{"formula": "Mg4Se3O", "sg": "#215", "xc": "r2SCAN+rVV10", "calculated smallest valence-to-conduction band gap at the same k-point [eV]": 1.803}
{"formula": "TaBa2CsO5", "sg": "#71", "xc": "MACE-MPA-0 (machine-learned potential)", "formation energy from the elements [eV atom⁻¹]": -2.79}
{"formula": "InTi3Ag2", "sg": "P4/mmm", "xc": "HSE06", "volume per atom [Å^3/atom]": 17.9}
{"formula": "AlIn4P4As", "sg": "#44", "case": "(010)-plane biaxial strain: -1.5%", "xc": "HSE06", "calculated smallest valence-to-conduction band gap at the same k-point [eV]": 1.567, "E(ε) − E(0) [meV atom⁻¹]": 5.022, "mean biaxial stress (tension positive) [GPa]": -2.156}
{"formula": "K2HfBr6 (potassium hexabromohafnate)", "sg": "#12", "xc": "LDA", "remark": "doubtful", "directionally averaged hole effective mass (harmonic mean) [m_0]": 1.463}
{"formula": "In4SSe", "sg": "#12", "case": "(001)-plane biaxial strain: +2%", "xc": "SCAN+rVV10", "calculated bandgap energy [eV]": 0.00}
{"formula": "SnZrSi2CGe3", "sg": "#8", "xc": "HSE06", "calculated bandgap energy [eV]": 0.00}
{"formula": "AlCs2H5", "sg": "#123", "xc": "PBEsol", "electron effective mass [m_0]": 0.51}
{"formula": "BaAg2SiSe4", "sg": "I-42m", "case": "+1.5% biaxial strain in the (001) plane", "xc": "PBEsol", "remark": "without LO-TO splitting", "ω_max(Γ) [1/cm]": 398}
{"formula": "Fr3Cs3H2Cl4", "sg": "C2/m", "xc": "PET-MAD-S 1.6 (machine-learned potential)", "bulk elastic modulus [GPa]": 10}
{"formula": "Al2Fe3Si", "sg": "#123", "xc": "PBEsol", "remark": "doubtful: it relaxed to a cell whose proportions differ from the given one's by over 8%", "N(E) within ~0.2 eV of E_F [states/eV per atom]": 0.951, "spin polarization around the Fermi energy [%]": -36.12, "arithmetic mean of the Voigt and Reuss shear moduli [GPa]": 127.5, "Young's modulus (Voigt–Reuss–Hill average) [GPa]": 318.6, "C11 [GPa]": 345.4, "C12 [GPa]": 152.4}
{"formula": "FeRh (iron rhodium)", "sg": "#51", "xc": "PBEsol+SOC", "remark": "not the ground state", "net spin moment [Bohr magnetons per atom]": 0.93, "lab value": "FeRh (CsCl-type, Pm-3m): saturation moment per atom = 1.85 μB (polycrystal, 52.0 at.% Rh; high-temperature ferromagnetic phase, extrapolated to 0 K, magnetization)"}
{"formula": "Cu2IrHf", "sg": "#123", "xc": "PBEsol", "ρ_0λ averaged over transport directions [10⁻¹⁶ Ω m²]": 9.889, "ab-plane ρ × λ [10⁻¹⁶ Ω m²]": 7.671, "c-axis resistivity scaling figure of merit (ρ_0λ) [10⁻¹⁶ Ω m²]": 23.45, "polycrystalline Poisson's ratio ν (Hill average)": 0.357, "isotropic aggregate V_P [km/s]": 4.368, "polycrystalline transverse sound velocity [km/s]": 2.062}
{"formula": "BiAl5As2Se3", "sg": "#25", "xc": "HSE12s+SOC", "volume per atom [Å^3/atom]": 25.7}
{"formula": "AlB2N3", "sg": "#8", "case": "(001)-plane biaxial strain: +2%", "xc": "PBEsol on HSE06 bands+SOC", "isotropically averaged electron mobility μ_e at 300 K [cm²/Vs]": 94.99, "electron mobility μ_n (avg. in strained plane, T = 300 K) [cm²/Vs]": 103.5, "electron mobility μ_e normal to the strain plane at 300 K [cm²/Vs]": 77.94}
{"formula": "TaHf", "sg": "#227", "case": "at the lattice parameters of HfW", "xc": "HISS", "calculated bandgap energy [eV]": 0.00}